Computed values

wurtzite AlN containing 4.17 at.% lutetium relative to total cations, fully relaxed, single Al₄₆Lu₂N₄₈ SQS, single domain by DFT-r2SCAN (remark: not checked against measurements) → piezoelectric constant e33 1.53 C/m², piezoelectric constant e31 -0.59 C/m², piezoelectric constant e15 -0.31 C/m², piezoelectric constant e31,f of a clamped film -1.07 C/m²
one Cu atom adsorbed on two Ru monolayers grown pseudomorphically on Rh(111) by r2SCAN+rVV10 (remark: this method missed its lab check on metal adatoms; the slab's magnetism may be an artefact; the added element's arrangement is assumed) → adsorption energy from the free atom (negative if bound) -3.499 eV
gas-phase reaction Al(C2H5)2(EtCp) → Al(cyclo[C(CH2)CHCHCHCH])(C2H5)2 + CH3 by CCSD(T)//PBE0-D3(BJ) (remark: not checked against measurements) → reaction enthalpy at 298 K 316.0 kJ/mol
aqueous-phase conversion of [Cu(C₂H₃N₃)(H₂O)₂]⁺ to [Cu(C₂H₃N₃)(OH)] with release of H₂O and H⁺, ligand, in any protonation state: 1,2,4-triazole by r2SCAN-D4/SMD//B3LYP-D4 with 12 explicit outer waters (remark: the same calculation in ωB97M-V/SMD missed its lab check; the method's mean absolute error on like measurements is 2.6 log units; a structure keeps a stray imaginary mode) → pKa at 25 °C 5.3
amorphous InGaZnO_x (In/Ga/Zn molar ratio 2/1/2), Ga atom (neighbours O at 1.86, 1.89 and 1.90 Å; H at 1.53 Å; nearest metal In at 2.96 Å; 1.53 Å from the defect) at an O vacancy holding two H (charge 0; as two H on metals; the missing O was bonded to 3 In and 1 Ga; nearest metals Ga at 1.9 Å, In at 2.3 Å, In at 2.6 Å, In at 2.6 Å and Ga at 3.3 Å) by DFT-r2SCAN (remark: such values missed their lab check; a learned potential made the glass) → quadrupole coupling C_Q of ⁷¹Ga -24.5 MHz, field-gradient asymmetry η 0.26
the reaction AlHF2* → AlHF* + F* on Ru(0001) by RPBE//rev-vdW-DF2 → activation barrier from the adsorbed reactant 1.04 eV, energy of the transition state relative to the gas-phase reactant -0.74 eV
AlHCl₂* → AlCl₂* + H* on Al/Co-terminated CoAl(110) by r2SCAN+rVV10//rev-vdW-DF2 (remark: the same calculation in rev-vdW-DF2 missed its lab check; the slab's lower magnetic state isn't used) → activation barrier from the adsorbed reactant 0.04 eV, energy of the transition state relative to the gas-phase reactant -3.01 eV
bare a-InGaZnO₄ surface, N atom (bonded to 2 C and In, and to Zn of the surface) of intact adsorbed In(NMe2)3, coverage = 0.86/nm2 by HSE06 ΔSCF on r2SCAN+rVV10 geometries (remark: its lab check passed, but had no case like this; one small patch, and a learned potential made the glass) → core-level N 1s binding energy (from the vacuum level of the adsorbate-free surface, calibrated to one measured line) 404.52 eV
gas-phase dissociation InMe3(PH3) → InMe2(PH3) + CH3 by PBE0-D3(BJ)//ωB97X-D3(BJ) (remark: not checked against measurements) → bond dissociation energy at 0 K 2.65 eV
gas-phase reaction SnH3(iBu) → SnH3 + iBu by a collision-limit estimate on PBE0-D3(BJ) (remark: not checked against measurements) → log10 of an upper bound on the high-pressure rate constant in s⁻¹ (200 °C) -10.4, log10 of an upper bound on the high-pressure rate constant in s⁻¹ (300 °C) -5.3, log10 of an upper bound on the high-pressure rate constant in s⁻¹ (400 °C) -1.7
first transition state in the aqueous cleavage of the Si-O bond of Si(OH)3-OAs(OH)2 (a cluster model of arsenic-doped oxide) by H3PO4, 3 further explicit waters, etchant at 1 mol/L, associative path; at this point: Si-O forms by B3LYP-D4/C-PCM → Si-O distance (bond to the leaving group) 1.648 Å, magnitude of the imaginary frequency 124 cm-1, Si-O distance (forming bond) 2.174 Å, angle between the forming bond and the bond to the leaving group 83 degrees
NiCp2 adsorbed on α-cristobalite SiO2(101) with 2.4 OSiMe3 and 2.4 OH per nm², molecularly adsorbed at 0.61 per nm² by r2SCAN+rVV10 (remark: one of several forms of this termination; at best metastable, as a reacted form is lower in r2SCAN+rVV10) → net Bader charge on the adsorbate 0.00 e, vacuum level shift on adsorption -0.03 eV, magnitude of the adsorbate's Hirshfeld spin moment 1.96 μB